Simulation summary

a-SiO$_2$ (4.1 OH/nm²), reaction MoF6 → MoF5* + F* at a full inhibitor layer of bis(dimethylamino)dimethylsilane (bound by SiMe2(NMe2)2 + H* → SiC4H12N* + C2H7N; 2.1 per nm²), less one molecule per cell,, slab cell with a surface area of 1.45 nm²; HSE06-D3(BJ)//r²SCAN+rVV10 (remark: not checked against measurements; one patch of a glass that a learned potential made; the reference layer relaxed to a lower form; the slab has a lower form); E$_{TS}$ relative to the separated reactants: 1.49 eV
clean W(110), reaction Ru(acac)2(CO)2 → C12H13O6Ru* + H* (by C-H scission; Ru(acac)2(CO)2 = bis(acetylacetonato)dicarbonylruthenium), slab cell with a surface area of 1.48 nm²; r²SCAN+rVV10 (remark: this method missed its lab check on barriers; a lower path may exist); E$_{TS}$ relative to the separated reactants: -4.38 eV
bare Ru(0001), reaction Hf(NMe2)4 → C8H23HfN4* + H* (by C-H scission; Hf(NMe2)4 = tetrakis(dimethylamido)hafnium) at a full inhibitor layer of butylamine (bound by BuNH2 → C4H10N* + ½ H2; 2.5 per nm²), less one molecule per cell,, 1.57 nm² cell; optB88-vdW//r²SCAN+rVV10 (remark: not checked against measurements); E$_{TS}$ relative to the separated reactants: -1.10 eV; energy barrier with respect to the adsorbed state: 0.44 eV; ΔE‡ shift of the TS level by the inhibitor (inhibited − uninhibited, best site on each): 1.63 eV; ΔE, separated reactants → adsorbed products: -2.00 eV
amorphous HfO2 with 6.7 OH per nm², reaction Hf(NEtMe)4 → HfC12H32N4(H)* (in which the surface's O-H bond parts, with what it took from the surface in brackets; Hf(NEtMe)4 = tetrakis(ethylmethylamido)hafnium) at a full inhibitor layer of butanethiol (bound by BuSH + OH* → C4H9S* + H2O; 3.3 per nm²), less one molecule per cell,, 1.19 nm² cell; r²SCAN+rVV10 (remark: not checked against measurements; from a constrained structure, not a true saddle; one patch of a glass that a learned potential made); E$_{TS}$ relative to the separated reactants: -1.00 eV; energy barrier with respect to the adsorbed state: 0.14 eV; ΔE‡ shift of the TS level by the inhibitor (inhibited − uninhibited, best site on each): 0.61 eV
amorphous Si3N4 with 4.3 NH2 and 4.3 NH per nm², reaction Mo(CO)6 → Mo(CO)5* + CO at a full inhibitor layer of acetylacetone (enol) (bound by Hacac + NH2* → C5H7O2* + NH3; 3.4 per nm²), 1.16 nm² cell; rev-vdW-DF2//r²SCAN+rVV10 (remark: not checked against measurements; from a constrained structure, not a true saddle; its edge-sharing tetrahedra may be unusually reactive; one patch of a glass that a learned potential made; the slab has a lower form); E$_{TS}$ relative to the separated reactants: 5.76 eV; energy barrier with respect to the adsorbed state: 6.19 eV; ΔE‡ shift of the TS level by the inhibitor (inhibited − uninhibited, best site on each): 5.10 eV
a-Al$_2$O$_3$ (7.2 OH/nm²), reaction [C6H4N3]* + MoCl5 → Cl* + [C6H4N3]MoCl4 at a full inhibitor layer of benzotriazole (bound by benzotriazole + OH* → C6H4N3* + H2O; 3.6 per nm²), slab cell with a surface area of 1.11 nm²; r²SCAN+rVV10 (remark: not checked against measurements; from a constrained structure, not a true saddle; one patch of a glass that a learned potential made; the slab has a lower form); E$_{TS}$ relative to the separated reactants: 1.69 eV; energy barrier with respect to the adsorbed state: 2.29 eV